According to r2SCAN+rVV10, the reaction Ni(CO)4 → Ni(CO)3* + CO (neutral ligand's displacement) on hydroxylated alpha-Al2O3 (0001) surface with 15.3 bridging OH groups per square nanometre (periodic surface cell, 1.37 nm²) has a transition-state interatomic distance of the Ni–O bond made in the reaction of 2.79 angstrom, a transition-state interatomic distance of the Ni–C bond broken in the reaction of 2.57 angstrom and a lower limit of the transition-state imaginary frequency of 161 1/cm.